LiFeO₃ (Pnna) by DFT (r2SCAN) (remark: not the ground state) -> volume 8.9 Å³ per atom
Ag₂In (Pnma), neutral carbon in an interstitial position (Cᵢ), 24-atom host supercell by HSE12s -> density of states within about 0.4 eV of the Fermi level 0.237 states/eV per atom
RbSr2TaO5 (Immm), (010) surface, 12.5 Å film by hybrid DFT (HSE06) -> ionization energy 5.74 eV
YAg₂GaAl (P4/nmm) by PET-OMAD-S (machine-learned potential) -> shear modulus (Hill average) 30.12 GPa, Young's modulus (Hill average) 81.28 GPa, elastic constant C11 105.5 GPa, elastic constant C12 77.56 GPa, elastic constant C13 80.11 GPa, elastic constant C33 126.4 GPa
YScIn₂N₄(100) slab (I-4m2), 4.7 Å thick film by hybrid DFT (HSE06) -> electron affinity 2.49 eV
La₂CuSn₆(010) slab (Amm2), 8.9 Å thick film by DFT-LDA -> work function 4.13 eV
cubic Laves phase HfCo₂, platinum-on-cobalt substitution (PtCo), 1/16 substitution by DFT (PBEsol) -> substitution energy -0.81 eV
ordered W₀.₂₅Mo₀.₇₅ (Fm-3m), iron-on-molybdenum substitution (FeMo) (next to 4 Mo and 4 W), with 8.33% iron by DFT (PBEsol) (remark: doubtful: the moment doesn't fit the electron count, so bands are partly filled on this k-mesh) -> net spin moment of the cell 2.644 μB, largest spin moment on one atom 2.135 μB
ZrTi₂Sn₂S₁₀ (P3m1), neutral lithium in an interstitial position (Liᵢ), 45-atom host supercell by HSE06+D3(BJ) -> computed gap between filled and empty levels 0.000 eV
PtPd₃In₄ (R-3m), neutral hydrogen in an interstitial position (Hᵢ), 32-atom supercell, elemental reference states by DFT (r2SCAN) -> formation energy 0.78 eV
anatase TiO₂(110) slab, 4.0 Å thick film by WC (remark: doubtful: it includes the strain energy of another functional's geometry) -> surface energy 1.57 J/m²; vs experimental value: TiO2 (anatase, I41/amd): mean surface energy = 0.74 J/m² (anhydrous surface)
Mg₄ZrAg₅(110) slab (P4/mmm), 9.0 Å thick film by DFT (r2SCAN) -> surface energy 1.08 J/m²
YMnCo₄ (F-43m), iron-on-manganese substitution (FeMn), 1/4 substitution by MS0 -> density of states within about 0.4 eV of the Fermi level 0.706 states/eV per atom, spin polarisation near the Fermi level -54.04 %, net spin moment of the cell 38.35 μB, largest spin moment on one atom 3.954 μB
IrNiSe₄ (C2/m), 2D sheet, 3-layer by r2SCAN-L -> density of states within about 0.2 eV of the Fermi level 0.555 states/eV per atom
CaSn2S5 (Pmmn), sheet, 2 layers by r2SCAN+D3(BJ) -> electron affinity 4.89 eV
ZrNiAuAl (P-6m2) by DFT (r2SCAN) -> lattice constant a 4.253 Å, lattice constant c 8.392 Å